DFT results

Crystal & Space group & Functional & Result \\
\hline
Zr5NiAs3 & P63/mcm & DFT-r2SCAN & Drude plasma frequency 3.34 eV; rms Fermi velocity ⟨v_F²⟩^(1/2) 3.38 ×10⁵ m/s; λ × ρ$_{0}$ 16.4 ×10⁻¹⁶ Ω m²; minimum plasma energy ħω_p 2.18 eV; largest principal plasma frequency 4.90 eV; ρλ product along the best axis 7.97 ×10⁻¹⁶ Ω m² \\
Ag4 Ca2 Ga3 Sn1 & P$\bar{4}$m2, tetragonal & DFT-r2SCAN & electron occupation of the 4d subshell per silver atom 9.7; Ag 4d-band center vs. E$_{F}$ (occupied states) -5.39 eV; electron occupation of the 4s subshell per gallium atom 1.5; Ga 4s-band center vs. E$_{F}$ (occupied states) -6.34 eV; electron occupation of the 4p subshell per gallium atom 2.7; Ga 4p-band center vs. E$_{F}$ (occupied states) -2.53 eV \\
Os3 Pu2 Si1 & R$\bar{3}$m, rhombohedral & DFT-r2SCAN & width of the photon-energy range with hyperbolic dispersion 0.00 eV; average interband ε₂ between 800 and 2500 nm 58 \\
Ag3 Br6 Rb1 & P1, triclinic & r2SCAN+rVV10 & average volume per atom 29.3 A^3/atom \\
KSr2AcSe4 & P2/m & r2SCAN+rVV10 shifted to the HSE06 gap & computed blueshift of the absorption onset from the bandgap 0.88 eV; direct absorption onset at α = 10 μm⁻¹ 3.51 eV; absorption coefficient at 589 nm from direct transitions 0.00 per μm; ideal solar conversion efficiency of a 0.5 micron thick PV cell without phonon-assisted absorption 4.0 % \\
Au1 Cu3 Ti4 & P4mm, tetragonal & DFT-r2SCAN & free-carrier plasma energy without interband screening 3.55 eV; lowest principal unscreened plasma frequency 3.00 eV; ħω of the lowest plasmon 14.22 eV; absorptance averaged over the solar spectrum in the opaque limit 43 %; luminous transmittance of a 10 nm thick film 16 %; width of the photon-energy range with hyperbolic dispersion 0.00 eV \\
F1 H1 I1 K1 & Cm, monoclinic & r2SCAN+rVV10 shifted to the HSE06 gap & long-wavelength limit of the optical refractive index n$_{∞}$ 1.70; electronic dielectric constant 2.90; refractive index at a wavelength of 589 nm 1.74; long-wavelength refractive-index anisotropy 0.104; double refraction for 589 nm light 0.112; Abbe coefficient 31 \\
Ba3 Cr1 N4 & Pbca, orthorhombic & r2SCAN shifted to the HSE06 gap & long-wavelength limit of the optical refractive index n$_{∞}$ 2.47; electronic dielectric constant 6.08; refractive index at a wavelength of 589 nm 2.73; long-wavelength refractive-index anisotropy 0.046; double refraction for 589 nm light 0.044; direct absorption onset at α = 1 μm⁻¹ 2.40 eV \\